AsGa₄P₂Sb [P4̄2m, #111]
functional: MS2
ΔEf: -0.3 eV/atom

F₆LiTiTl [P312, #149]
functional: r2SCAN
ΔEf: -3.2 eV/atom

LaRuSn₃ [I4mm, #107]
functional: HSE06
remark: doubtful: it includes the strain energy of another functional's geometry
ΔEf: -0.6 eV/atom

LaSiZn [P4/nmm, #129]
functional: HSE06
ΔEf: -0.4 eV/atom

BrLaO₄Sb₂ [P4/mmm, #123]
functional: r²SCAN+D3(BJ)
ΔEf: -2.1 eV/atom

Mg₂N₃P [Cmc2₁, #36]
functional: PBEsol
ΔEf: -1.1 eV/atom

AlCu₆Mg [P6̄m2, #187]
functional: r2SCAN
ΔEf: -0.1 eV/atom

Ta₃W₅ [P4/mmm, #123]
functional: SCAN+rVV10
ΔEf: -0.1 eV/atom

Hg₂Mg₄S₃Se₃ [P3m1, #156]
functional: r²SCAN+D4
remark: doubtful: it includes the strain energy of another functional's geometry
ΔEf: -1.1 eV/atom

Ge₄MoNb [C2/m, #12]
functional: LDA
remark: doubtful: it includes the strain energy of another functional's geometry
ΔEf: -0.3 eV/atom

AlCuSnTe₄ [I4̄, #82]
functional: PBEsol
ΔEf: -0.2 eV/atom

CaMgSb [I4/mmm, #139]
functional: TM
ΔEf: -0.8 eV/atom